Y2Se3 (#166) was studied in DFT (LDA), where its volume per atom equals 26.5 Å³ per atom.

Within DFT-PBE, MgCaF4 (Cmmm) is found to have an enthalpy of formation of -3.69 eV per atom.

AlIn3P3Sb (#25) was studied in BLYP (remark: doubtful: the gap is so narrow that the bands may be crossed or inverted), where its calculated E_g^dir equals 0.024 eV.

Within DFT-PBEsol, V2ZnO6 (#5) is found to have a minimum distance from Zn to its nearest neighbors of 1.909 angstrom and a longest Zn bond length in the first coordination shell of 1.962 angstrom.